DFT results

Within r2SCAN meta-GGA, the yttrium hafnium nitride Y5Hf3N8 (R-3m, #166) is found to have a shear modulus μ of 155 GPa and a Young's modulus of elasticity of 374 GPa. B2 IrAl (Pm-3m, #221) was studied in DFT (PBEsol), where its shear modulus μ equals 119 GPa and its Young's modulus of elasticity equals 309 GPa. the calcium technetium nitride Ca2TcN3 (C2/c, #15) was studied in r2SCAN meta-GGA, where its shear modulus μ equals 63 GPa and its Young's modulus of elasticity equals 162 GPa. BaLaCuO2(BO3) (P4bm) was studied in r2SCAN meta-GGA, where its shear modulus μ equals 60 GPa and its Young's modulus of elasticity equals 154 GPa. ZrPt8 (I4/mmm) was studied in r2SCAN meta-GGA, where its shear modulus μ equals 84 GPa and its Young's modulus of elasticity equals 228 GPa. Within r2SCAN meta-GGA, gadolinium vanadate (GdVO4) (I41/a, #88) is found to have a shear modulus μ of 61 GPa and a Young's modulus of elasticity of 162 GPa. KLiSi2O5 (P21) was studied in r²SCAN+rVV10, where its shear modulus μ equals 37 GPa and its Young's modulus of elasticity equals 88 GPa. lanthanum stannate (La2Sn2O7) (P21/m, #11) was studied in r²SCAN+rVV10, where its shear modulus μ equals 19 GPa and its Young's modulus of elasticity equals 52 GPa. intermetallic Sc16Cu32AgGa15 (Im-3m, #229) was studied in r2SCAN meta-GGA, where its shear modulus μ equals 43 GPa and its Young's modulus of elasticity equals 115 GPa. Sc31RhAg32 (Im-3m) was studied in r2SCAN meta-GGA, where its shear modulus μ equals 25 GPa and its Young's modulus of elasticity equals 69 GPa. Within r²SCAN+rVV10, Zn5TeS4 (I-4m2, #119) is found to have a shear modulus μ of 32 GPa and a Young's modulus of elasticity of 85 GPa. NbSiO4 (I41/a, #88) was studied in r2SCAN meta-GGA, where its shear modulus μ equals 125 GPa and its Young's modulus of elasticity equals 326 GPa.